r2SCAN meta-GGA predicts that BaAu3Si (R3m, #160) has a unscreened plasma energy of free electrons of 4.73 eV, a least unscreened plasma energy over polarisations of 4.63 eV, a lowest plasmon of 11.07 eV, a plasmonic quality −ε1/ε2 at 633 nm of 0.45, a sunlight absorbed by an opaque piece of 46 % and a daylight through a 10 nm film of 44 %.
r2SCAN meta-GGA gives Pt3Sn4 (R-3m, #166) a unscreened plasma energy of free electrons of 6.09 eV, a least unscreened plasma energy over polarisations of 4.61 eV, a lowest plasmon of 14.83 eV, a plasmonic quality −ε1/ε2 at 633 nm of 0.18, a sunlight absorbed by an opaque piece of 37 % and a daylight through a 10 nm film of 27 %.
r2SCAN meta-GGA gives Ba2Au3InGe4 (P-4m2, #115) a unscreened plasma energy of free electrons of 4.07 eV, a least unscreened plasma energy over polarisations of 2.45 eV, a lowest plasmon of 11.88 eV, a sunlight absorbed by an opaque piece of 42 %, a daylight through a 10 nm film of 25 % and a width of hyperbolic range of 0.00 eV.
r2SCAN meta-GGA gives La2Pd3Ge3 (Pmmn, #59) a unscreened plasma energy of free electrons of 3.60 eV, a least unscreened plasma energy over polarisations of 2.80 eV, a lowest plasmon of 12.99 eV, a sunlight absorbed by an opaque piece of 47 %, a daylight through a 10 nm film of 41 % and a width of hyperbolic range of 0.00 eV.
r2SCAN meta-GGA predicts that BaAuGa3 (I4mm, #107) has a unscreened plasma energy of free electrons of 5.39 eV, a least unscreened plasma energy over polarisations of 4.47 eV, a lowest plasmon of 11.84 eV, a plasmonic quality −ε1/ε2 at 633 nm of 0.71, a sunlight absorbed by an opaque piece of 37 % and a daylight through a 10 nm film of 33 %.
r2SCAN meta-GGA predicts that Sc2MgAl (P4/mmm, #123) has a unscreened plasma energy of free electrons of 3.36 eV, a lowest plasmon of 13.15 eV, a plasmonic quality −ε1/ε2 at 633 nm of 0.18, a sunlight absorbed by an opaque piece of 41 %, a daylight through a 10 nm film of 23 % and a width of hyperbolic range of 0.00 eV.
r2SCAN meta-GGA predicts that Y4Ru3Pt (Pmmm, #47) has a unscreened plasma energy of free electrons of 5.60 eV, a least unscreened plasma energy over polarisations of 5.10 eV, a lowest plasmon of 11.45 eV, a plasmonic quality −ε1/ε2 at 633 nm of 0.33, a sunlight absorbed by an opaque piece of 41 % and a daylight through a 10 nm film of 37 %.
r2SCAN meta-GGA gives YbZnIn (P63/mmc, #194) a unscreened plasma energy of free electrons of 4.87 eV, a least unscreened plasma energy over polarisations of 4.10 eV, a lowest plasmon of 6.34 eV, a plasmonic quality −ε1/ε2 at 633 nm of 0.42, a sunlight absorbed by an opaque piece of 36 % and a daylight through a 10 nm film of 32 %.